rev-vdW-DF2//r2SCAN+rVV10 predicts that the reaction NH3(g) → NH2* + H* (dissociative adsorption; NH2 goes to the In rest atom and H to the In adatom) at an adatom and the nearest rest atom (bare In and bare In) on clean InN(0001) with a 2×2 In-adatom reconstruction (1.30 nm² slab cell) (remark: not checked against measurements; its electronic state is in doubt; the path was followed in a higher electronic state) has a reaction energy relative to the separated reactants of -1.22 eV. RPBE//rev-vdW-DF2 gives the reaction Zr(CH3)(Cp)* → Zr(CH3)* + (Cp)* on Al-terminated D023-ZrAl3(110) (remark: this method puts whole depositions too far uphill) an energy change of the surface reaction, each species adsorbed on its own of 1.29 eV.